Calculated properties

Compound	Case	Theory	Mean bond length from Mo to the ligand's alcohol O [Å]	Average bond distance between Mo and the carboxyl O of the ligand [Å]	Mean Mo–O(oxido) bond length [Å]	Total number of HBs donated to the outer solvating waters	Number of solute–outer water hydrogen bonds with the solute as acceptor
MoO3(C3H4O3)²⁻ ion in water solution	trigonal bipyramidal, singlet, ligand bound by 1 alcohol O and 1 carboxyl O; ligand, in any protonation state: L-lactate	B3LYP-D4/C-PCM with 12 explicit outer waters	1.970	2.285	1.747	0.00	9